Simulation summary

PET-OMat-S (machine-learned potential) gives rhombohedral GaCu2PtSc4 (R-3m, No. 166) a volume of 17.9 Å³ per atom.
r2SCAN gives monoclinic TaCa2N3 (C2/m, No. 12) an energy of formation of -1.45 eV per atom.
SevenNet-l3i5 (machine-learned potential) gives orthorhombic PtCoSi2 (Pmc21, No. 26) a bulk modulus of 168 GPa.
LDA predicts that orthorhombic VNbTi2Si4 (Pmmm, No. 47) has a density of states within about 0.2 eV of the Fermi level of 0.576 states/eV per atom.
PET-OMat-S (machine-learned potential) gives cubic Pd3PuC (Pm-3m, No. 221) (remark: without LO-TO splitting) a top optical phonon of 317 cm⁻¹.
vdW-DF-C09 predicts that rhombohedral FeBi2TiO6 (R-3, No. 148) has a net moment of 0.40 μB per atom.
PET-MAD-S 1.6 (machine-learned potential) gives chalcopyrite copper aluminum sulfide ((001) in-plane biaxial strain of +1%) an energy relative to the unstrained cell of 0.991 meV/atom and a mean in-plane stress, positive in tension of 0.873 GPa.
SCAN0 gives triclinic C2H8ClN5O (P-1, No. 2) (under uniaxial strain of -4.5% in the [001] direction, other dimensions fixed) a calculated smallest direct gap of 6.853 eV.
MACE-MPA-0 (machine-learned potential) predicts that orthorhombic tricopper germanide (+1.6% uniaxial strain parallel to [010]) has an energy relative to the unstrained cell of 1.013 meV/atom and a uniaxial stress, positive in tension of 1.521 GPa.
HSE06 predicts that tetragonal Ir8ReMn (P4/m, No. 83) (120° spin spiral) (remark: doubtful) has an energy relative to the parallel start of 15.14 meV per Mn atom.
MS-B86bl predicts that MgZrPdAg (F-43m) (on the lattice of MgZrPdZn) has a density of states within about 0.2 eV of the Fermi level of 0.704 states/eV per atom and a mean Fermi velocity of 4.390 10⁵ m/s.
r2SCAN predicts that cubic HgPtVLi (F-43m, No. 216) has a bulk modulus of 147 GPa.
r2SCAN predicts that TaPd6Zn (P4/mmm) (at 3 GPa) has a change in volume of -1.494 %.
PBEsol predicts that tetragonal Al4MgRh5 (P4/mmm, No. 123) has a bulk modulus of 187 GPa.
HSE06 gives monoclinic Sn3Ni8 (C2/m, No. 12) a calculated band gap of 0.00 eV.
r2SCAN predicts that hexagonal Sr3Sb2P (P-62m, No. 189) (sheared by +3.6% between the [1-100] and [11-20] axes) has a calculated smallest direct gap of 1.119 eV.